Simulation summary

We ran B3LYP-D4/C-PCM with 12 explicit outer waters on [NbO(C2H4NO2)(OH)2(H2O)] (solvent: water) (octahedral, singlet, ligand bound by 1 amine N and 1 carboxyl O; ligand, in any protonation state: glycinate) and found that its mean Nb–O_carboxyl distance is 2.099 Å, its average Nb–N(amine) bond length is 2.317 Å, its mean bond length ⟨Nb–O_oxo⟩ is 1.739 Å, its mean Nb–O(hydroxo) distance is 1.942 Å, its mean Nb–O(water) bond distance is 2.420 Å and its number of H-bonds donated to outer-shell waters is 4.
We ran B3LYP-D4/C-PCM with 12 explicit outer waters on the aqueous [NbO(C2H4NO2)(OH)3]⁻ ion (octahedral, singlet, ligand bound by 1 amine N and 1 carboxyl O; ligand, in any protonation state: glycinate) and found that its mean Nb–O_carboxyl distance is 2.237 Å, its average Nb–N(amine) bond length is 2.330 Å, its mean bond length ⟨Nb–O_oxo⟩ is 1.772 Å, its mean Nb–O(hydroxo) distance is 1.985 Å, its number of H-bonds donated to outer-shell waters is 3 and its no. of H-bonds accepted from outer H₂O is 6.
We ran B3LYP-D4/C-PCM with 12 explicit outer waters on [NbO(C2O4)(OH)(H2O)2] (solvent: water) (octahedral, singlet, ligand bound by 2 carboxyl O; ligand, in any protonation state: oxalate) and found that its mean Nb–O_carboxyl distance is 2.108 Å, its mean bond length ⟨Nb–O_oxo⟩ is 1.736 Å, its mean Nb–O(hydroxo) distance is 1.902 Å, its mean Nb–O(water) bond distance is 2.210 Å, its number of H-bonds donated to outer-shell waters is 5 and its no. of H-bonds accepted from outer H₂O is 4.